DFT results

With r2SCAN, we obtain for the LaMg$_{2}$Si$_{2}$(111) surface [P4/mmm] a surface energy γ of 0.97 J m⁻².
With r²SCAN+rVV10, we obtain for the ScIn$_{3}$(110) surface [I4/mmm] a surface energy γ of 1.09 J m⁻².
Calculations on the Sc$_{2}$Au(100) surface [Pnma] with LDA yield a surface energy γ of 1.58 J m⁻².
Calculations on the GeSi$_{31}$(310) surface [I$\bar{4}$3m] with r2SCAN (remark: may be polar) yield a surface energy γ of 1.67 J m⁻².
Calculations on the LaMg$_{2}$Ge$_{2}$(001) surface [P4/mmm] with r2SCAN yield a surface energy γ of 1.06 J m⁻².
With r2SCAN, we obtain for the (110) surface of Si31P [I-43m] a surface energy γ of 1.52 J m⁻².
Calculations on the Ba$_{2}$CuO$_{2}$Br(10$\bar{1}$1) surface [R$\bar{3}$m] with r²SCAN+rVV10 yield a surface energy γ of 0.66 J m⁻².
Calculations on the ScAuAl(10$\bar{1}$1) surface [P$\bar{6}$2c] with r2SCAN yield a surface energy γ of 1.53 J m⁻².
With r²SCAN+rVV10, we obtain for the (211) surface of HfCu2Zn [Fm-3m] a surface energy γ of 2.21 J m⁻².